DFT results

At the LDA (CP2K, on a learned potential's structure) level, the O-doped Ru (10$\bar{1}$1) GB (interstitial site 1) shows a specific GB resistivity γ of 0.803 fΩ m².

According to r2SCAN meta-GGA, the aluminum dopant replacing silicon at site 1 of atomic plane 3 (coordinated by 4 Si) at the interface between silicon and amorphous Ti$_{0.50}$Si$_{0.50}$, sample 11 has a ΔV (doped − undoped) of 1.25 Å³, an energy left over after taking out the dopant atom of 0.00013 eV and a magnitude of the irreversible volume change left after dopant removal of 0.042 Å³.

According to MP2 (Psi4, basis: jun-cc-pV(Q+d)Z), the HF$_2$Si-OSiF$_3$ molecule has a ΔE for the reaction with a CF radical of -1.249 eV.

At the r2SCAN meta-GGA level, As_Ge at the a-Ni$_{0.50}$(Si,Ge)0.50/Si$_{0.5}$Ge$_{0.5}$ interface (layer 3, site 4, neighbors: 4 Si, sample 2) shows a ΔV (doped − undoped) of 1.38 Å³, an energy left over after taking out the dopant atom of -0.0024 eV and a magnitude of the irreversible volume change left after dopant removal of 0.40 Å³.

At the r2SCAN (VASP, on a learned potential's structure, coarse mesh) level, a Σ17(223) grain boundary in Cu with S for its roomy atom, in a 2-fold cell shows an average segregation energy per defect of -0.61 eV.

According to the mean of r2SCAN and BEEF-vdW, chemisorbed oxygen on Ru/Ir(111) capped with one monolayer of Ir (+1% strain) has an adsorption energy E$_{ads}$ of O at 1/4 monolayer of -1.54 eV, an E$_{ads}$(O) from 1/4 to 1/2 ML of -0.97 eV, a ΔE$_{ads}$(O, 1/2 → 1 ML) of -0.13 eV, a work function change at 1/4 ML of 0.09 eV, an O–surface stretching frequency at 1/4 ML of 491 cm⁻¹ and an energy change ΔE for reversing the order of the top two layers beneath an oxygen adlayer of -0.19 eV per atom.

At the CCSD(T) (PySCF, basis: def2-TZVPD) level, Si(OH)$_2$ insertion into H$_3$Si-OH shows an E(separated reactants) − E(complex) of 11.50 kJ/mol.

At the LDA (CP2K, on a learned potential's structure, mesh ang: 28, transmission mesh ang: 130) level, a GB in Ru with boundary plane (10$\bar{1}$1) shows a specific GB resistivity γ of 0.267 fΩ m².

At the kinetic Monte Carlo on r2SCAN (VASP) level, oxygen on a monolayer of Rh on Ir(111), after 300 L of O2 at 600 K shows an atomic oxygen coverage Θ of 0.53 ML.

At the r2SCAN (VASP, on a learned potential's structure, repeats: 2x2x1) level, the oxygen diffusion step along O–Si(IV)–O at the interface between (001) silicon and SiO$_2$ (model B, around site no. 12, with Si–O–Si angles of 138° and 133°) under a strain of +2.0% shows an energy difference for the hop (final minus initial) of -0.470 eV.

At the LDA (CP2K, on a learned potential's structure) level, a Σ5(210) grain boundary in Rh with B in hole 1 and Si for its tight atom shows a specific GB resistivity γ of 1.003 fΩ m².

According to r2SCAN meta-GGA, a Σ5(310) grain boundary in Mo with a vacancy at the tight site in a 3-fold supercell has an average segregation energy per defect of -0.542 eV, a grain boundary formation energy of 2.68 J/m^2, an excess volume ΔV/A of 0.449 Å and a specific GB resistivity γ of 0.869 fΩ m².